Simulation summary

AlSiCN (Pmm2) / r2SCAN / magnetic moment: 0.0 μB per atom
tetragonal ZnHgGeS4 (No. 82) / HSE06+D3 / computed direct band gap: 2.59 eV / computed E_g (with SOC): 2.57 eV / theoretical density: 5.19 g/cm3 / decomposition energy (negative if stable): 2 meV per atom